Simulation summary

a shorted capacitor of polar (Pca21) Hf0.5Zr0.5O2 (111) between Ru(0001) electrodes (6 cation planes thick, ordered alloy, hcp Ru strained to fit the film, abrupt single-domain model, polarization counted from cubic fluorite, with 1 O added for each outermost cation at its top interface) was studied in LDA on r2SCAN+rVV10 geometries (remark: not checked against measurements), where its ΔΦBn (mean of top and bottom interfaces, up minus down polarization) equals -0.07 eV and its energy of the up-polarized state relative to the down-polarized state equals -0.49 J/m^2.

a shorted capacitor of wurtzite Al0.67Sc0.33N (0001) between Ti-ended TiN(111) electrodes (8 cation planes thick, ordered alloy with zigzag chains of the rarer cation, rock-salt TiN strained to fit the film, abrupt single-domain model, with 1/3 N removed for each outermost cation at its top interface) was studied in LDA on r2SCAN+rVV10 geometries (remark: not checked against measurements; the electrode is strained by up to 5.6%; a band edge may be pinned at the Fermi level), where its ΔΦBn (mean of top and bottom interfaces, up minus down polarization) equals -0.46 eV.